With r2SCAN+U, we obtain for orthorhombic FrMgNiF6 (space group Imma, no. 74) a hole effective mass along the b axis of 7.0 m_0, a hole effective mass along the c axis of 10 m_0 and a hole effective mass along a of 24 m_0.